{"compound": "cyclo[C(CHC)CHCHCHCH] adsorbed on Mo(110)", "method": "rev-vdW-DF2", "shortest C–Mo bond length between adsorbate and surface [Å]": 2.09, "longest intra-adsorbate C-C bond length [Å]": 1.50}